Calculated properties

| Compound | Space group | Method | Surface energy [J/m²] |
|---|---|---|---|
| PbSe2(001) surface | No. 140 | r2SCAN+rVV10 | 0.5 |
| Ta2CS(0001) surface | No. 194 | r2SCAN+rVV10 | 1.0 |